Calculated properties

*BF3 → *BF2 + *F over Rh(111) / rev-vdW-DF2 / B-F bond length in the transition state (breaking bond) 2.12 angstrom / abs(ν_imag) at the TS, rigid slab 204 1/cm / Bader charge on the adsorbate in the transition state (net) -0.49 e / ZPE(TS) − ZPE(reactant state) -0.07 eV
reaction BF* + H* → HF* + B* on Ru(0001) / rev-vdW-DF2 / B-F bond length in the transition state (breaking bond) 1.65 angstrom / F-H bond length in the transition state (forming bond) 1.06 angstrom / abs(ν_imag) at the TS, rigid slab 655 1/cm / Bader charge on the adsorbate in the transition state (net) 0.15 e / ZPE(TS) − ZPE(reactant state) -0.04 eV